According to PBEsol on HSE06 bands+SOC, rhombohedral GeC in R3̄m, rhombohedral (-1.2% uniaxial strain along [0001]) has an electron mobility at 300 K (across the stress, on average) of 353.5 cm²/(V s).